Calculated properties

According to r2SCAN on HSE06 geometries, O on C's site next to a vacancy of C in 4H-SiC (P63mc) (4H polytype, charge +1, spin 1/2, on the hexagonal site of C and the quasi-cubic site of C, about Cs symmetry, nucleus: C with 4 Si at 1.87 to 1.90 Å, 1.87 Å from the atom with the most spin, mean of 2 alike) has a net spin on the atom (in its Voronoi cell) of 0.054 electrons.
According to r2SCAN on HSE06 geometries, a substitutional tin impurity paired with a substitutional gallium impurity in diamond cubic Si (charge 0, spin 1/2, about C3v symmetry, nucleus: Si with 4 Si at 2.35 to 2.36 Å, 3.87 Å from the atom with the most spin, mean of 3 alike) (remark: probably depends on the cell's size) has a net spin on the atom (in its Voronoi cell) of 0.025 electrons.
According to DD-PBE0 on HSE06 geometries, an yttrium substitutional on hafnium in monoclinic HfO2 (P2_1/c) (charge 0, spin 1/2, about C1 symmetry, nucleus: Y with 7 O at 2.16 to 2.37 Å, part of the defect, 2.37 Å from the atom with the most spin) (remark: a lower, rearranged state exists) has a net spin on the atom (in its Voronoi cell) of -0.005 electrons.
At the PBEsol on HSE06 geometries level, a missing oxygen atom paired with a tin substitutional on silicon in α-quartz SiO2 (P3_221) (charge -1, spin 1/2, about C1 symmetry, nucleus: Sn with 3 O at 2.02 to 2.04 Å, part of the defect and with the most spin) shows a net spin on the atom (in its Voronoi cell) of 0.330 electrons.
At the DD-PBE0 on HSE06 geometries level, Fe on Si's site in β-Si3N4 (P63/m) (charge +1, spin 5/2, about Cs symmetry, nucleus: Fe with 4 N at 1.84 to 2.00 Å, part of the defect and with the most spin) (remark: a state with opposed spins is lower; not HSE06's ground state) shows a net spin on the atom (in its Voronoi cell) of 3.820 electrons.